First-principles data

Calculations on a neutral Sc-on-Zn antisite in ScPt2Zn3 (P6/mmm) (36-atom cell, from the pure elements) with r²SCAN+SOC yield a defect formation energy of -0.29 eV.
With r²SCAN, we obtain for a neutral Ir vacancy in YIrAsO (P4/nmm) (32-atom cell, from the pure elements) a defect formation energy of 0.20 eV.
Calculations on a neutral Mn-on-Ti antisite in TiMnO4 (P2/c) (24-atom cell, from the pure elements) with r²SCAN (remark: not the ground state) yield a defect formation energy of 4.03 eV.
Calculations on a neutral manganese-on-titanium antisite defect in Ti₂NbMn₃ (No. 123) (24-site supercell, all Δμ = 0 relative to the elemental phases) with SevenNet-l3i5 (machine-learned potential) yield a defect formation energy of 0.90 eV.
Calculations on a neutral potassium-on-silver antisite defect in KMgAgSe₂ (No. 67) (30-site supercell, all Δμ = 0 relative to the elemental phases) with PBEsol+D3 (remark: doubtful: it includes the strain energy of another functional's geometry) yield a defect formation energy of -1.16 eV.
With HSE, we obtain for a neutral nickel-on-zirconium antisite defect in HfZrNi₄ (No. 216) (24-site supercell, all Δμ = 0 relative to the elemental phases) (remark: doubtful: it includes the strain energy of another functional's geometry) a defect formation energy of -0.72 eV.
With r²SCAN+SOC, we obtain for a neutral missing zinc atom in SrPd₂ZnGa (No. 119) (25-site supercell, all Δμ = 0 relative to the elemental phases) (remark: doubtful: it includes the strain energy of another functional's geometry) a defect formation energy of 1.19 eV.
Calculations on a neutral missing gold atom (next to 1 Au, 1 In and 6 Sn) in AuCuInSn₃ (No. 156) (36-site supercell, all Δμ = 0 relative to the elemental phases) with vdW-DF3-opt2 (remark: doubtful: it includes the strain energy of another functional's geometry) yield a defect formation energy of 0.55 eV.
With HSE, we obtain for a neutral carbon-on-nitrogen antisite defect in Al₄CN₂O (No. 121) (40-site supercell, all Δμ = 0 relative to the elemental phases) (remark: doubtful: it includes the strain energy of another functional's geometry) a defect formation energy of 4.53 eV.
Calculations on a neutral native thallium interstitial in Na₂AgTlF₆ (No. 146) (30-site supercell, all Δμ = 0 relative to the elemental phases) with r²SCAN+D3(BJ)-ATM yield a defect formation energy of 0.38 eV.
Calculations on a neutral rhodium-on-hafnium antisite defect in HfRh₂Co (No. 123) (32-site supercell, all Δμ = 0 relative to the elemental phases) with MACE-MPA-0 (machine-learned potential) yield a defect formation energy of 3.02 eV.
Calculations on a neutral missing scandium atom (site 4 of 4) in Sc₅In₂AlN₈ (No. 21) (48-site supercell, all Δμ = 0 relative to the elemental phases) with GGA-PBEsol yield a defect formation energy of 9.06 eV.
With GGA-PBEsol, we obtain for a neutral H interstitial in Mg3MoO6 (R-3) (40-atom cell, from the pure elements) a defect formation energy of 0.23 eV.
Calculations on a neutral Cs vacancy (8-fold site) in Cs4SrSn3Se9 (R3) (34-atom cell, from the pure elements) with rSCAN (remark: doubtful: it includes the strain energy of another functional's geometry) yield a defect formation energy of 3.71 eV.
With HSE, we obtain for a neutral Ru vacancy (site 1 of 4) in Ru4IrNiAl4 (P4mm) (40-atom cell, from the pure elements) (remark: doubtful: it includes the strain energy of another functional's geometry) a defect formation energy of 1.81 eV.
Calculations on a neutral Rb-on-Ag antisite in Cs3RbAg2P2 (Pm) (32-atom cell, from the pure elements) with GGA-PBEsol yield a defect formation energy of 1.56 eV.